First-principles data

clean Si(100)-p(2×2) buckled-dimer surface after addition of 13.5 H atoms per nm², recoil ejection of SiH3 from the surface, T = 0 K, supercell area 1.18 nm², outward normal recoil of the whole SiH3 species, with its Si atom 0.90 Å deeper than the topmost atom and 1 Si–Si bond to the surface; RPBE on r2SCAN geometries (remark: the same calculation in r2SCAN missed its lab check on differences between elements' cohesive energies); rigid separation energy of neutral SiH3 from the surface (no atoms relaxed) 2.66 eV
Si0.5Ge0.5(100)-(2×1), with one H on each dimer atom, then modified (H replaced by F: 1.6 per nm²), recoil ejection of SiF from the surface, T = 0 K, supercell area 1.22 nm², outward normal recoil of the whole SiF species, with its Si atom 1.53 Å deeper than the topmost atom and 3 Si–Ge bonds to the surface; r2SCAN+rVV10 on r2SCAN geometries (remark: not checked against measurements); rigid separation energy of neutral SiF from the surface (no atoms relaxed) 6.03 eV
α-quartz SiO2(0001) with 9.7 geminal silanols per nm², then modified (added HCl: 4.2 per nm²), recoil ejection of H3O from the surface, kick along the outward normal to the group H3O as a whole, which has no covalent bonds to the surface and whose O is outermost, 1.44 nm² cell at 0 K; r2SCAN (remark: not checked against measurements; it's an ion on the surface but leaves neutral, so this includes moving an electron); rigid separation energy of neutral H3O from the surface (no atoms relaxed) 6.49 eV
clean m-HfO2(-111), recoil ejection of O from the surface, kick 25° from the outward normal at a random open azimuth to the O atom, which has 2 O-Hf bonds to the surface and is outermost, 1.31 nm² cell at 0 K; r2SCAN (remark: not checked against measurements); unrelaxed removal energy of neutral O (all atoms fixed) 9.85 eV